Calculated properties

1. OH-terminated amorphous SiO2 (4.1 OH nm⁻²), reaction O-H* + HfCl4 → O-HfCl3* + HCl at a full inhibitor layer of HCOOH (bound by HCOOH + OH* → CHO2* + H2O; 4.1 per nm²), less one molecule per cell,, 1.45 nm² periodic slab, gas held at 10 Pa: transition-state theory on rev-vdW-DF2//r2SCAN+rVV10 (remark: not checked against measurements; one patch of a glass that a learned potential made; the slab has a lower form; with estimated vibrations) Arrhenius activation energy of the reaction from the adsorbed state at 250 °C 0.61 eV, log10 of the rate constant from the adsorbed state in s⁻¹ at 250 °C 7.3, log10 of the back-reaction rate constant in s⁻¹ at 250 °C 10.4, Arrhenius activation energy for product desorption into the gas phase at 250 °C 0.28 eV, log10 k_des (k_des in s⁻¹) for the gaseous product at 250 °C 12.9, base-10 logarithm of the reactive sticking coefficient, 250 °C -1.9
2. bare Cu(111), reaction Hf(NMe2)4 → Hf(NMe2)3* + NMe2* (Hf(NMe2)4 = tetrakis(dimethylamido)hafnium) at a full inhibitor layer of benzotriazole (bound by benzotriazole → C6H4N3* + ½ H2; 4.7 per nm²), 1.48 nm² cell, gas at 10 Pa: transition-state theory on rev-vdW-DF2//r2SCAN+rVV10 (remark: not checked against measurements; a surface atom is drawn up, over an unknown barrier; from a constrained structure, not a true saddle; with estimated vibrations) Arrhenius activation energy of the reaction from the adsorbed state at 250 °C 3.62 eV, log10 of the rate constant from the adsorbed state in s⁻¹ at 250 °C -24.9, base-10 logarithm of the reactive sticking coefficient, 250 °C -39.5
3. bare Mo(110), reaction C5H7N2* + H2 → IMe + H* at a full inhibitor layer of 1,3-dimethylimidazol-2-ylidene (bound by IMe → C5H7N2* + ½ H2; 2.6 per nm²), 1.54 nm² cell, gas at 10 Pa: transition-state theory on rev-vdW-DF2//r2SCAN+rVV10 (remark: r2SCAN+rVV10 missed its lab check on layers' densities and losses; a lower path may exist; the saddle may be that of another motion) Arrhenius activation energy of the reaction from the adsorbed state at 250 °C 0.75 eV, log10 of the rate constant from the adsorbed state in s⁻¹ at 250 °C 3.5, log10 of the back-reaction rate constant in s⁻¹ at 250 °C 0.2, base-10 logarithm of the reactive sticking coefficient, 250 °C -15.9
4. amorphous Si2N2O slab bearing NH2 (1.7 nm⁻²), OH (3.4 nm⁻²) and NH (3.4 nm⁻²), reaction O-H* + SnCl4 → O-SnCl3* + HCl, 1.18 nm² periodic slab, gas held at 10 Pa: transition-state theory on optB88-vdW//r2SCAN+rVV10 (remark: r2SCAN+rVV10 missed its lab check on sticking probabilities; its edge-sharing tetrahedra may be unusually reactive; one patch of a glass that a learned potential made; the slab has a lower form; with estimated vibrations) Arrhenius activation energy of the reaction from the adsorbed state at 250 °C 0.75 eV, log10 of the rate constant from the adsorbed state in s⁻¹ at 250 °C 5.3, log10 of the back-reaction rate constant in s⁻¹ at 250 °C 11.7, base-10 logarithm of the reactive sticking coefficient, 250 °C -1.9
5. W (110), bare, reaction C3H9Si* + H2O → C3H10OSi + H* at a full inhibitor layer of chlorotrimethylsilane (bound by SiMe3Cl → SiC3H9* + Cl*; 2.0 per nm²), 1.48 nm² periodic slab, gas held at 10 Pa: transition-state theory on rev-vdW-DF2//r2SCAN+rVV10 (remark: r2SCAN+rVV10 missed its lab check on layers' densities and losses; a higher saddle may lie on the way; includes a rearrangement of the surface; with estimated vibrations) Arrhenius activation energy of the reaction from the adsorbed state at 250 °C 0.52 eV, log10 of the rate constant from the adsorbed state in s⁻¹ at 250 °C 7.8
6. amorphous Si3N4 with 4.3 NH2 and 4.3 NH per nm², reaction N-H* + Hf(OiPr)4 → N-Hf(OiPr)3* + iPrOH (Hf(OiPr)4 = tetraisopropoxohafnium) at a full inhibitor layer of acetylacetone (enol) (bound by Hacac + NH2* → C5H7O2* + NH3; 3.4 per nm²), less one molecule per cell,, 1.16 nm² cell, gas at 10 Pa: transition-state theory on HSE06-D3(BJ)//r2SCAN+rVV10 (remark: not checked against measurements; crowded by its periodic images; from a constrained structure, not a true saddle; its edge-sharing tetrahedra may be unusually reactive; one patch of a glass that a learned potential made; the slab has a lower form; with estimated vibrations) Arrhenius activation energy of the reaction from the adsorbed state at 250 °C 2.97 eV, log10 of the rate constant from the adsorbed state in s⁻¹ at 250 °C -15.5
7. Cu2O(100) surface bearing 5.6 bridging OH groups per nm², representing the native oxide of copper, reaction O-H* + HfCl4 → O-HfCl3* + HCl at a full inhibitor layer of aniline (bound by aniline + OH* → C6H6N* + H2O; 4.2 per nm²), less one molecule per cell,, 1.43 nm² periodic slab, gas held at 10 Pa: transition-state theory on r2SCAN+rVV10 (remark: not checked against measurements; with estimated vibrations) Arrhenius activation energy of the reaction from the adsorbed state at 250 °C 0.83 eV, log10 of the pre-exponential factor for the reaction from the adsorbed state in s⁻¹ at 250 °C 13.1, log10 of the rate constant from the adsorbed state in s⁻¹ at 250 °C 5.1, log10 of the back-reaction rate constant in s⁻¹ at 250 °C 11.1, base-10 logarithm of the reactive sticking coefficient, 250 °C 0.0
8. OH-terminated amorphous TiO2 (4.1 OH nm⁻²), reaction O-H* + Ru(tmm)(CO)3 → O-Ru(CO)3(tmm·H)* (Ru(tmm)(CO)3 = tricarbonyl(trimethylenemethane)ruthenium) at a full inhibitor layer of bis(dimethylamino)dimethylsilane (bound by SiMe2(NMe2)2 + H* → SiC4H12N* + C2H7N; 2.0 per nm²), 1.46 nm² periodic slab, gas held at 10 Pa: transition-state theory on rev-vdW-DF2//r2SCAN+rVV10 (remark: not checked against measurements; an unconfirmed saddle; one patch of a glass that a learned potential made; with estimated vibrations) Arrhenius activation energy of the reaction from the adsorbed state at 250 °C 1.41 eV, log10 of the rate constant from the adsorbed state in s⁻¹ at 250 °C -1.1, log10 of the back-reaction rate constant in s⁻¹ at 250 °C 3.9, log10 of the site-normalized forward reaction rate in s⁻¹ at 250 °C, treating the reaction as irreversible -10.8